Calculated properties

## AgAl2Cu (P-6m2), ε_biax = +3% in the (10-10) plane
BLYP results
density of states within about 0.2 eV of the Fermi level: 0.267 states/eV per atom
mean Fermi velocity: 8.711 10⁵ m/s

## Hf2Zr2C3N (R-3m)
PBEsol results
density of states within about 0.2 eV of the Fermi level: 0.170 states/eV per atom

## C3Ge2Si5 (R3m), at p = 5 GPa
GFN1-xTB (tight binding) results
remark: doubtful: the k-mesh, or the interpolation on it, may be too coarse
density of states within about 0.2 eV of the Fermi level: 0.181 states/eV per atom

## AgTi2 (I4/mmm), same cell size and shape as Zr2Ag
PBE results
remark: doubtful
density of states within about 0.2 eV of the Fermi level: 0.672 states/eV per atom

## InN2P (P3m1), same cell size and shape as InBN2
LDA results
density of states within about 0.2 eV of the Fermi level: 0.474 states/eV per atom
mean Fermi velocity: 3.149 10⁵ m/s

## AlTi (P-6m2), ε_biax = +2% in the (0001) plane
LDA results
density of states within about 0.2 eV of the Fermi level: 1.300 states/eV per atom
mean Fermi velocity: 2.888 10⁵ m/s
energy relative to the unstrained cell: 8.595 meV/atom
mean in-plane stress, positive in tension: 3.774 GPa

## FeMnTe2 (P-3m1), +1% axial strain in the [0001] direction
LDA results
remark: doubtful
density of states within about 0.2 eV of the Fermi level: 0.634 states/eV per atom
spin polarisation near the Fermi level: 1.05 %

## Nb3C2 (P63/mmc)
LAK results
density of states within about 0.2 eV of the Fermi level: 0.578 states/eV per atom

## MgO2 (P42/mnm)
LAK results
density of states within about 0.2 eV of the Fermi level: 1.533 states/eV per atom

## Ge2PbSi (P3m1), same cell size and shape as SnSiGe2
PBEsol results
density of states within about 0.2 eV of the Fermi level: 0.146 states/eV per atom

## FeMn3Si4 (R3)
PBE results
density of states within about 0.2 eV of the Fermi level: 0.997 states/eV per atom

## AgIn (P-6m2), +2.25% axial strain in the [11-20] direction
PBE results
density of states within about 0.2 eV of the Fermi level: 0.316 states/eV per atom
mean Fermi velocity: 10.95 10⁵ m/s
energy relative to the unstrained cell: 1.320 meV/atom
uniaxial stress, positive in tension: 0.481 GPa